1. H abstraction from AlH(N(CH3)3)* by the Ni(111) surface giving Al(N(CH3)3)* + H*: rev-vdW-DF2 Al-H distance in the transition state (breaking bond) 2.09 Å, magnitude of the transition state's imaginary frequency (rigid slab) 354 cm-1, net Bader charge on the adsorbate in the transition state 1.44 e
2. interstitial O at the coincidence interface of tetragonal MoSi2(110) with two sheets of graphene, interfacial area of 0.71 nm² per solute, 4:13 surface-cell matching, rotated 13.9°, strains of 2.1% and 1.8% applied to the graphene: r2SCAN+rVV10 (remark: not checked against measurements; an idealized interface, with no sites tried inside the graphene) free-surface segregation energy from an interstitial site in bulk MoSi2 (negative if bound) (solute on the graphene fracture surface) -0.28 eV
3. lithium platinum hydride Li2PtH2 (#71), r2SCAN-optimized geometry with lattice parameters a < b < c: r2SCAN + spin-orbit coupling + Boltzmann transport with a constant mean free path (remark: the same calculation in r2SCAN missed its lab check; the mean Hall coefficient's sign depends on the scattering that is assumed; so anisotropic that a polycrystal's value can lie far from the mean; numerically unsure, as it hardly conducts in one direction) ordinary weak-field Hall coefficient at 295 K (negative if electron-like) (field along a) -10.2 ×10⁻¹⁰ m³/C, ordinary weak-field Hall coefficient at 295 K (negative if electron-like) (field along b) 4.60 ×10⁻¹⁰ m³/C, ordinary weak-field Hall coefficient at 295 K (negative if electron-like) (field along c) 0.647 ×10⁻¹⁰ m³/C, ordinary weak-field Hall coefficient at 295 K (negative if electron-like) (averaged over directions) -1.65 ×10⁻¹⁰ m³/C
4. interstitial O in amorphous In-Zn-O with an In/Zn atomic ratio of 1/5, at a site where it rests at charge 0 as a peroxide ion, with O bonded to Zn at 1.99 Å, Zn at 2.01 Å, Zn at 2.30 Å, and O bonded to Zn at 1.96 Å, Zn at 2.05 Å, Fermi level at the conduction band minimum, against ½O2: HSE06 hybrid DFT (remark: a learned potential made the glass; not checked against measurements, and a related check on crystals missed; a single hole may be bound too weakly; one site in one model) formation energy (charge -1) 1.02 eV
5. dissociation of MoOCl4* into MoOCl3* and Cl* on Si-terminated hexagonal MoSi2(10-11): harmonic transition-state theory on rev-vdW-DF2 (remark: this method missed its lab check on barriers; it probably has a faster way to split) log10 of the forward rate constant in s⁻¹ (200 °C) 11.7, log10 of the forward rate constant in s⁻¹ (300 °C) 11.9, log10 of the forward rate constant in s⁻¹ (400 °C) 12.1, log10 of the backward rate constant in s⁻¹ (300 °C, per site at unit coverages) 4.1, log10 of the reaction probability per collision from the gas (300 °C) 0.0
6. L12 Al3Sc (Pm-3m), Sb on Al's site: r2SCAN meta-GGA (remark: not checked against measurements) isotropic principal value of the elastic dipole (positive if it expands the crystal) 4.6 eV
7. single N-for-O substitution in a low-density model of amorphous InGaZnO4 at 5.53 g/cm³, at an O position whose bonds measured 1.84 and 1.87 Å to Zn and 2.11 Å to In before the defect was introduced: HISS (remark: a learned potential made the glass; not checked against measurements, and a related check on crystals missed; one site in one model; may include the glass's own relaxation) transition level below conduction band (+1/-1) 1.09 eV, transition level above valence band (+1/-1) 2.46 eV
8. gas-phase dissociative ionization e⁻ + AsH(OMe) → AsH⁺ + OCH3 + 2 e⁻: B2GP-PLYP-D3(BJ)//ωB97X-D3(BJ) (remark: not checked against measurements) thermochemical threshold energy at 0 K 12.29 eV
9. In-Ga-Zn oxide (amorphous, 3:1:2 metal atomic ratio), In atom (neighbours O at 2.11, 2.12, 2.13, 2.19, 2.24 and 2.31 Å; nearest metal Ga at 3.01 Å; 2.66 Å from the defect) at interstitial H (charge 0; as H on metal; nearest metals Zn at 1.7 Å, In at 2.6 Å, In at 2.7 Å, Zn at 3.0 Å and Ga at 3.0 Å): HSE06 on r2SCAN geometries (remark: a learned potential made the glass; the structure isn't a minimum in HSE06; this form is never the stable one in HSE06) net s spin on the atom (in its PAW sphere) -0.002 electrons, net p spin on the atom (in its PAW sphere) -0.003 electrons, net d spin on the atom (in its PAW sphere) 0.000 electrons
10. third transition state in the aqueous cleavage of the Si-N bond of Si(NH2)2(OH)-NHSiH3 (a cluster model of silicon nitride) by water, 3 further explicit waters, in pure water, associative path; at this point: H transfer: ωB97M-V/SMD//B3LYP-D4 Si-N Wiberg bond order (bond to the leaving group) 0.51, intrinsic atomic orbital charge on the central Si 1.77 e, intrinsic atomic orbital charge on the leaving N -1.04 e
11. layered perovskite Sr3Ti2O7 (Ruddlesden-Popper) with 1 La in place of Sr and 1 Al in place of Ti for every 2 formula units, lowest arrangement found, stress-free, space group Amm2, the ideal Ruddlesden-Popper cell's axes a ≤ b: r2SCAN+rVV10 (remark: this method missed its lab check; functionals disagree on whether it's polar) soft-mode frequency along a 158 cm-1, soft-mode frequency along b 158 cm-1, soft-mode frequency along c 207 cm-1, soft-mode share of the ionic permittivity along a 0.19, soft-mode share of the ionic permittivity along b 0.19, soft-mode share of the ionic permittivity along c 0.11
12. tetragonal (P42/nmc) HfO2 with Al on 12.5% of the cation sites and compensating vacancies on 3.12% of the O sites, with the dopants filling adjacent cation planes in turn, normal to the polar phase's a axis, stress-free, Hf28Al4O62 cell: HSE06 hybrid DFT (remark: not checked against measurements; the tetragonal cell is distorted, and is tetragonal only on average) computed band gap (counting any defect levels) 6.11 eV
13. I-doped ZnO (P63mc, 2.78% of O sites substituted, 1.2×10²¹ cm⁻³), neutral dopants arranged periodically, fixed undoped r2SCAN cell, without spin-orbit interaction: HSE06 on r2SCAN geometries (remark: not checked against measurements) number of free electrons per dopant 1, computed band gap of the undoped host 2.514 eV
14. oxygen vacancy (V_O) close to the interface between amorphous SiO2 and amorphous InGaZnO4 (model 2), 5.4 Å into the amorphous SiO2 from interface 1, total charge 0, reaction: Si-Si + H2 → Si-H + H-Si: HSE06 + transition-state theory with a kT/h prefactor (remark: one path at one site in one model; may include a change elsewhere in the stack; not checked against measurements) log10 of the zero-point-corrected forward rate per second (at 125 °C) -15.0, log10 of the zero-point-corrected forward rate per second (at 400 °C) -3.3, log10 of the zero-point-corrected reverse rate per second (at 125 °C) -19.1, log10 of the zero-point-corrected reverse rate per second (at 400 °C) -5.8
15. adsorbate-free Al (111) facet, Cl atom (bonded to Mo, and to Al of the surface; one of 2 alike) of intact adsorbed MoO2Cl2, surface coverage 0.91 nm⁻²: RPBE ΔSCF on r2SCAN+rVV10 geometries (remark: not checked against measurements; partly dissociated, with a bond stretched by over 18%; at best metastable, as a reacted form is lower) core-level Cl 2p3/2 binding-energy shift (relative to Cl bonded to Mo in gaseous MoO2Cl2, after adding the adsorbate-free surface's work function) -3.87 eV
16. a rearranged form of α-cristobalite SiO2(101) with NH2, after replacing 3.7 NH2 per nm² by Cl, 1.63 nm² cell: HSE06//r2SCAN+rVV10 (remark: the surface is metastable, as it has a lower form) shift of the vacuum level from the unmodified surface (against the potential deep in the slab) 1.73 eV
17. rubidium–barium neutral-atom pair in isolation, lowest electronic state identified: scalar-relativistic r2SCAN energy of the next electron configuration found above the lowest (0.35 Å apart) 0.58 eV, energy of the next electron configuration found above the lowest (0.4 Å apart) 0.67 eV, energy of the next electron configuration found above the lowest (0.5 Å apart) 0.09 eV, energy of the next electron configuration found above the lowest (0.7 Å apart) 0.28 eV, energy of the next electron configuration found above the lowest (1 Å apart) 0.78 eV, energy of the next electron configuration found above the lowest (1.1 Å apart) 0.49 eV
18. clean 2×1-reconstructed Si(001) surface containing rebonded SB steps, reaction H2O(g) → OH* + H* (dissociative adsorption) at two neighbouring rebonded atoms at a step's foot (bare Si and bare Si), 4.73 nm² supercell: r2SCAN+rVV10 (remark: the steps were kept buckled, though a level form with spins is lower in some methods) zero-point correction to the activation barrier (from the adsorbed state) -0.14 eV, zero-point correction to the transition-state energy (relative to the separated reactants) -0.03 eV, zero-point correction to the adsorption energy before reaction 0.10 eV
19. hafnium palladium germanide HfPdGe (#11), DFT-r2SCAN optimised structure, b_0 < a_0 < c_0: HSE06 hybrid DFT mean Fermi velocity 3.72 ×10⁵ m/s
20. wurtzite Al0.75Sc0.25N with Ga on 33.3% of the cation sites, stress-free, one quasi-random Al20Ga16Sc12N48 cell: r2SCAN+rVV10 (remark: this method missed its lab check) optical permittivity perpendicular to c 5.16, optical permittivity along c 5.34
21. alpha-AlF3 (R-3c), B on Al's site: HSE06 hybrid DFT highest stable charge 2 e, lowest stable charge -1 e
22. gaseous SiH2(NHMe2), name: (dimethylamine)dihydridosilicon: r2SCAN-D4//ωB97X-D3(BJ) (remark: not checked against measurements) vertical ionization energy 7.17 eV, adiabatic ionization energy 6.55 eV
23. Ge-I, point defect Pt_Ge, net spin moment: 0 μB for charge 0, 1 μB for charge -1: HISS (remark: the spin is unsure; other motions may carry the capture; the carrier changes its orbital on the way; such barriers missed their lab check, and real ones can be far lower) Marcus capture barrier (hole capture at charge -1) 0.30 eV
24. In-Ga-Zn oxide (amorphous, 5:1:6 metal atomic ratio), In atom (bonded to 5 O; to 6 O without the defect; 2.41 Å from the defect) at an O vacancy (charge +2; the missing O was bonded to 2 In and 2 Zn; nearest metals Zn at 2.3 Å, In at 2.4 Å, Zn at 2.5 Å, In at 2.6 Å and Zn at 3.0 Å): r2SCAN meta-GGA (remark: such values missed their lab check, which had only other elements; a learned potential made the glass) quadrupole coupling C_Q of ¹¹⁵In 184 MHz, field-gradient asymmetry η 0.70